formula	case	functional	remark	result
methylated amorphous SiO2 (a model of SiOCH), with 2.8 Si-CH3 and 1.4 OH per nm²	reaction O-H* + Ru(acac)2(CO)2 → O-Ru(acac)(CO)2* + Hacac (Ru(acac)2(CO)2 = bis(acetylacetonato)dicarbonylruthenium) at a full inhibitor layer of acetic acid (bound by AcOH + OH* → C2H3O2* + H2O; 0.7 per nm²), 1.45 nm² cell	optB88-vdW//r2SCAN+rVV10	not checked against measurements; one patch of a glass that a learned potential made; the slab may have a lower form	ΔE_rxn (separated reactants → adsorbed products) 0.24 eV; E(separated products) − E(separated reactants) 1.32 eV
a-MoO3 with 4.1 OH/nm² (Mo native oxide model)	reaction O-H* + MoO2Cl2 → O-MoO2Cl* + HCl at a full inhibitor layer of pyridine (bound by pyridine → C5H4N* + H*; 2.0 per nm²), less one molecule per cell,, in-plane cell area 1.46 nm²	r2SCAN+rVV10	not checked against measurements; a structure isn't fully relaxed; one patch of a glass that a learned potential made	ΔE_rxn (separated reactants → adsorbed products) -1.14 eV
amorphous HfO2 with a surface F density of 6.7 nm⁻²	reaction [C6H6N]H* + Ru(EtCp)2 → [C6H6N]Ru(EtCp)* + EtCpH (Ru(EtCp)2 = bis(ethylcyclopentadienyl)ruthenium) at a full inhibitor layer of aniline (bound by aniline → aniline*; 3.3 per nm²), in-plane cell area 1.19 nm²	optB88-vdW//r2SCAN+rVV10	not checked against measurements; one patch of a glass that a learned potential made; the slab has a lower form	E(separated products) − E(separated reactants) 2.60 eV
clean TiN(100)	reaction [C4H9S]* + SiH3(NSi2H6) → NSi2H6* + [C4H9S]SiH3 at a full inhibitor layer of butanethiol (bound by BuSH → C4H9S* + ½ H2; 5.6 per nm²), less one molecule per cell,, in-plane cell area 1.78 nm²	rev-vdW-DF2//r2SCAN+rVV10	not checked against measurements; its electronic state is in doubt; other bonds change too; the reference layer relaxed to a lower form	ΔE_rxn (separated reactants → adsorbed products) 0.48 eV
a-Si3N4 slab terminated by NH2 (4.3 nm⁻²) and NH (4.3 nm⁻²)	reaction Ru(tmm)(CO)3 → Ru(tmm)(CO)2* + CO (Ru(tmm)(CO)3 = tricarbonyl(trimethylenemethane)ruthenium) at a full inhibitor layer of 1,2-ethanedithiol (bound by ethanedithiol + NH2* → C2H5S2* + NH3; 3.4 per nm²), less one molecule per cell,, in-plane cell area 1.16 nm²	ωB97M-V//r2SCAN+rVV10	not checked against measurements; its edge-sharing tetrahedra may be unusually reactive; one patch of a glass that a learned potential made; the reference layer relaxed to a lower form; the slab has a lower form	ΔE_rxn (separated reactants → adsorbed products) 0.22 eV; E(separated products) − E(separated reactants) 0.43 eV
clean copper (111) surface	reaction [C2H3O2]* + HfCp2Me2 → Me* + [C2H3O2]Hf(C5H5)2Me* (HfCp2Me2 = bis(cyclopentadienyl)dimethylhafnium) at a full inhibitor layer of acetic acid (bound by AcOH → C2H3O2* + ½ H2; 6.7 per nm²), in-plane cell area 1.48 nm²	rev-vdW-DF2//r2SCAN+rVV10	not checked against measurements; a product has no bond to the surface, and might desorb	ΔE_rxn (separated reactants → adsorbed products) -0.55 eV
clean tungsten (110) surface	reaction [C8H17S]* + HfCl4 → Cl* + [C8H17S]HfCl3* at a full inhibitor layer of 1-octanethiol (bound by OctSH → C8H17S* + ½ H2; 6.1 per nm²), less one molecule per cell,, in-plane cell area 1.48 nm²	optB88-vdW//r2SCAN+rVV10	not checked against measurements	ΔE_rxn (separated reactants → adsorbed products) 0.15 eV; E(separated products) − E(separated reactants) 2.77 eV
(110) face of molybdenum with a half monolayer of atomic oxygen adsorbed in threefold hollow positions (2×1 periodicity)	reaction RuCp2 → C10H9Ru* + H* (by C-H scission, on the surface's metal atoms; RuCp2 = bis(cyclopentadienyl)ruthenium), in-plane cell area 1.12 nm²	RPBE//r2SCAN+rVV10	not checked against measurements	ΔE_rxn (separated reactants → adsorbed products) 1.01 eV
Si(100)-(2×1), with one NH2 and one H on each dimer, and every NH2 on the same side of the row	reaction N-H* + HfCp(NMe2)3 → N-Hf(NMe2)3* + CpH (HfCp(NMe2)3 = (cyclopentadienyl)tris(dimethylamido)hafnium), 1.18 nm² cell	rev-vdW-DF2//r2SCAN+rVV10	not checked against measurements	ΔE_rxn (separated reactants → adsorbed products) -0.18 eV; E(separated products) − E(separated reactants) 0.24 eV; E(separated products) − E(separated reactants), with the surface annealed 0.11 eV; energy required to desorb the gaseous product 0.43 eV
Si0.5Ge0.5(100)-(2×1), with one H on each dimer atom	reaction Ge-H* + MoO2Cl2 → Ge-MoO2Cl* + HCl, 1.22 nm² cell	rev-vdW-DF2//r2SCAN+rVV10	not checked against measurements; one random arrangement of the alloy	ΔE_rxn (separated reactants → adsorbed products) 0.12 eV; E(separated products) − E(separated reactants) 0.40 eV; energy required to desorb the gaseous product 0.29 eV